| Crystal | System | Method | Remark | Migration barrier along [001] [eV] | Migration barrier perpendicular to [001] [eV] |
|---|---|---|---|---|---|
| W adatom on the bcc W(310) surface | bigger slab supercell, 156 atomic sites, without reconstruction | r²SCAN | this method missed its lab check | 2.09 | 2.97 |